Task: estimate the RPBE//rev-vdW-DF2 result for scission of a ring bond in cyclo[CCHCHCHCH]*, yielding CHCHCHCHC*, on Rh(111) (remark: not checked against measurements).
Answer: ΔE_rxn (species adsorbed separately) -0.50 eV

Q: What does ωB97X-D3(BJ) give for the transition state of the gas-phase reaction HN(CH3)2 + Si(OH)3(Si(OH)3) → SiH(OH)3 + Si(OH)3(N(CH3)2) (singlet path, step 1 of 2; second reactant: a molecular model of an oxygen vacancy, which is an Si-Si bond; surface modeled: silica)?
A: The imaginary frequency ν‡ (absolute value) is 124 cm⁻¹ and the Hirshfeld charge of the first reactant fragment is 0.38 e.

Task: estimate the r2SCAN result for an O atom (bonded to 4 In at 2.05 to 2.56 Å) in amorphous In-Ga-Zn-O (In:Ga:Zn = 3:1:2) (defect-free, melt-quenched sample 3) (remark: such values missed their lab check; a learned potential made the glass).
Answer: ¹⁷O quadrupolar coupling constant C_Q -2.74 MHz and electric-field-gradient (EFG) asymmetry η 0.74

Q: What does r2SCAN+rVV10 give for an oxygen vacancy close to the interface between amorphous Al2O3 and (-201) β-Ga2O3 (1.1 Å into the β-Ga2O3 from interface 1, total charge 0, reaction: the O vacancy + H2 → 2 H on its cations) (remark: one path at one site in one model; not checked against measurements)?
A: The E_IS relative to neutral site + H2(g) is 2.33 eV, the E_TS relative to neutral site + H2(g) is 2.57 eV and the energy of the final state with respect to the neutral site plus free H2 is 1.27 eV.

Q: What does transition-state theory on HSE06-D3(BJ)//r2SCAN+rVV10 give for the reaction GeCl4(g) → GeCl3* + Cl* (dissociative adsorption) at two neighbouring top atoms (bare Si and bare Si) on otherwise H-covered Si(111) (1.15 nm² cell) (remark: r2SCAN+rVV10 missed its lab check on barriers)?
A: The log10 k (s⁻¹) for barrier crossing from the adsorbed state, 1000 °C is 12.3.

Task: estimate the scalar-relativistic MP2 result for an isolated pair of neutral K and Ag atoms (lowest electronic state found, relative to the separate atoms) (remark: not checked against measurements).
Answer: interaction energy at a separation of 2.2 Å -0.206 eV and interaction energy at a separation of 2.4 Å -0.999 eV

Q: What does r2SCAN give for an O atom (bonded to 1 In and 2 Ga; 3.99 Å from the defect) at interstitial H (charge -1; as a hydroxyl; nearest metals Ga at 2.5 Å, Zn at 2.6 Å, Ga at 2.6 Å, In at 2.8 Å and Ga at 3.0 Å) in amorphous InGaZnO4 (cooled at 270 K/ps) (remark: not checked against measurements; a learned potential made the glass; metals trap two of the electrons, and in HSE06 such forms are almost never as stable as charge +1; includes a lasting rearrangement of the glass; without the cell's charged background, about 0.2 eV higher per unit of positive charge; with the core hole its sign may differ)?
A: The O 1s binding energy shift without final-state effects, relative to the O average in the defect-free film is 0.35 eV and the initial-state oxygen 1s core-electron binding energy minus that of the same atom without the defect is 0.07 eV.

Q: What does r2SCAN give for Ti at the coincidence interface of Mo(110) with Ru(0001) (substituting on the most open Mo site, one solute atom per 1.05 nm², matched at 15:16 surface cells, rotated by 24.7°, Ru strained by 3% and 0.9%) (remark: not checked against measurements; an idealized interface, with no sites tried inside the Ru)?
A: The E_seg vs. substitutional solute in bulk Mo (E_seg < 0: segregation favored) is -0.09 eV.

Q: What does PBEsol on r2SCAN+rVV10 geometries give for aluminum-doped TiO2 anatase (4 Al in place of titanium and 2 vacant oxygen sites in 12 formula units) (one SQS realization, zero-stress geometry, s.g. P1, axes in the parent anatase setting with a ≤ b) (remark: this method missed its lab check)?
A: The optical dielectric constant ε_opt (E ∥ a) is 4.84, the bb component of the electronic dielectric tensor is 4.52 and the high-frequency dielectric constant along c is 4.82.

Q: What does r2SCAN give for the fluorine-hydrogen pair (F_O–H_i) in cubic scandium(III) oxide (space group Ia-3, cubic) (in the q = 0 charge state)?
A: The 2-atom average of the O net atomic charge (Bader) at 5.1 Å from the defect center is -1.38 e, the Q_O (Bader, single atom at r = 5.6 Å from the defect centre) is -1.38 e and the Q_Sc (Bader, single atom at r = 6.1 Å from the defect centre) is 2.08 e.

Task: estimate the ωB97M-V//PBE0-D3(BJ) result for gaseous PtCl2 (remark: spin-orbit coupling is treated only roughly).
Answer: spin multiplicity 2S+1 of the electronic ground state 3

Task: estimate the PBEsol result for SrNi2Ge (space group P63/mmc) (r2SCAN structure).
Answer: mean Fermi velocity v_F 6.04 ×10⁵ m/s

Q: What does DLPNO-CCSD(T)/CBS//B3LYP-D4 plus ωB97M-V/SMD solvation give for the F⁻ pathway for Si–O cleavage of the SiO_xN_y model cluster Si(NH2)2(OH)-OSiH3 in water (3 added explicit waters, c(etchant) = 1 mol/L, along the associative path) (remark: this method missed its lab check)?
A: The Gibbs free energy of the reactant complex relative to the separated reactants at 25 °C is 30.1 kJ mol⁻¹, the relative Gibbs energy of TS1 (Si-F formation, 25 °C, separated reactants taken as zero) is 62.8 kJ mol⁻¹, the Gibbs free energy of the intermediate (adduct) relative to the separated reactants at 25 °C is 30.3 kJ mol⁻¹, the ΔG(isolated reactants → transition state 2) for cleavage of the Si–O bond at 25 °C is 70.9 kJ mol⁻¹ and the G(product complex) − G(separated reactants) at 25 °C is 16.2 kJ mol⁻¹.

Task: estimate the HSE06+D3(BJ)//r2SCAN+rVV10 result for Ag4 on S-deficient monolayer MoS2 (freestanding, one S vacancy per 16 top S sites) (lowest-energy geometry found, no chemical reaction with the support) (remark: the same calculation in r2SCAN+rVV10 missed its lab check).
Answer: E_bind per atom, free-atom reference (positive = stable) 2.22 eV

Task: estimate the PBEsol result for the monoclinic polymorph of HfO2 (space group P21/c) (polar-phase (101) in-plane lattice, ε_∥ = -3%, this phase in its lowest-energy epitaxial orientation) (remark: not checked against measurements; the monoclinic phase is strongly distorted).
Answer: total energy relative to the ferroelectric orthorhombic (Pca2_1) film -14.8 meV per formula unit

Task: estimate the rev-vdW-DF2 with HSE06 band edges result for sulfur at the oxygen position in wurtzite beryllia (each chemical potential set to the energy per atom of the pure element) (remark: not checked against measurements).
Answer: formation energy (E_F = E_g/2) 6.57 eV and stable charge state q at midgap E_F 0.00 e